First-principles data

Crystal; Symmetry; Method; Calculated band gap [eV]
Mg2Si2PAs3; C2; RS-DDH; 1.85